DFT results

crystal	symmetry	case	theory	remark	result	lab value
SnSi3C4	No. 215	neutral antisite Sn on the Si sublattice, 64-atom cell, μi = μi(pure element)	LDA	-	E_form 2.36 eV	-
Sn4Ni5Co3V4	No. 215	-	GGA-PBE	-	crystal density 8.739 g/cm^3; mean nearest-neighbour distance 2.578 angstrom; cell parameter a 6.021 angstrom; average distance from Co to its 8 nearest neighbors 2.602 angstrom; average distance from Ni to its 8 nearest neighbors 2.611 angstrom	-
BaTiO3 (barium metatitanate)	No. 6	-	LDA	-	theoretical largest Eg near the Fermi energy 1.929 eV; theoretical E_LUMO − E_HOMO 1.929 eV	BaTiO3 (tetragonal, P4mm): band gap 3.3 eV
Sc4O3S3	No. 155	neutral Sc self-interstitial, 30-atom cell, μi = μi(pure element)	r²SCAN	-	E_form -0.13 eV	-
Ba5Si3	No. 130	neutral Si-site vacancy (next to 1 Si), supercell of 32 atoms	GGA-PBEsol	-	density of states N(E) averaged over approximately EF ± 0.4 eV 0.671 states/eV per atom	-
CuPt-ordered In2PAs	R3m	(11-20) surface, 8.5 Å film	GGA-PBEsol	-	ionization potential 5.07 eV	-
Ga3AlN4	Cm	(010) surface, 6.3 Å film	r²SCAN	doubtful: it includes the strain energy of another functional's geometry	surface energy per unit area 2.06 J m⁻²	-
Hf5TaCN5	No. 156	W substitutional on Ta, site fraction 1/4	r²SCAN	doubtful: the cells may differ in a second way, such as a distortion that only some of them made, so their differences needn't come from the stated change	density of states N(E) averaged over approximately EF ± 0.4 eV 0.229 states/eV per atom	-
TaTiB2	R-3m	(10-10) surface, 5.6 Å film	SevenNet-l3i5 (machine-learned potential)	-	surface energy per unit area 2.03 J m⁻²	-
AlCo2Ir	No. 71	-	PET-OMat-S (machine-learned potential)	-	cell volume per atom 12.6 Å³ per atom	-
WMoO6	Pm	sheet, 1 layer	GGA-PBE	doubtful	ionization potential 8.15 eV	-
MoWGe2Si2	No. 99	Ga substitutional on Ge (next to 1 Mo, 5 Si and 4 W), 12.5% Ga substitution	GGA-PBEsol	-	density of states N(E) averaged over approximately EF ± 0.4 eV 0.212 states/eV per atom	-
Al6WNb	No. 123	-	r²SCAN	-	E_form -0.31 eV per atom	-
Sn2Si3C4Ge	No. 8	neutral antisite Ge on the Si sublattice (site 2 of 3), 30-atom cell, μi = μi(pure element)	PET-MAD-S 1.6 (machine-learned potential)	-	E_form 1.03 eV	-
BiSn2Cu3	No. 164	-	AM05	-	density of states N(E) averaged over approximately EF ± 0.4 eV 0.400 states/eV per atom	-
CdZn3O4	P3m1	(11-20) surface, 4.9 Å film	r²SCAN	doubtful: it includes the strain energy of another functional's geometry	surface energy per unit area 1.02 J m⁻²	-
BiAlNi2(100) slab	No. 31	3.9 Å slab	GGA-PBE	-	theoretical band-gap energy 0.00 eV	-
LaAlGe (lanthanum aluminum germanide)	No. 109	(110) face, 4.5 Å slab	LDA	-	surface energy per unit area 1.17 J m⁻²	-
β-disilver telluride(001) slab	No. 14	3.9 Å slab	RPBE	doubtful: it includes the strain energy of another functional's geometry	surface energy per unit area 0.23 J m⁻²	-
Ga3AlTeSeS2	-	2D sheet	r²SCAN	-	ionization potential 5.36 eV	-
SiSe2 (silicon(IV) selenide)	No. 122	(110) face, 12.1 Å slab	PBE+D3	-	E_vac − E_CBM 4.10 eV	-
Ti8CN3	No. 65	-	GGA-PBEsol	-	density of states N(E) averaged over approximately EF ± 0.4 eV 0.532 states/eV per atom	-
ZnCd5SSe5	No. 6	-	GGA-PBEsol	-	theoretical largest Eg near the Fermi energy 0.413 eV; theoretical E_LUMO − E_HOMO 0.413 eV	-
clausthalite (lead monoselenide)	-	S substitutional on Se, site fraction 1/16	r²SCAN	-	cell parameter a 6.170 angstrom; average bond length at the dopant site (6 nearest neighbors) 3.038 angstrom; volume change per atom -0.589 %	-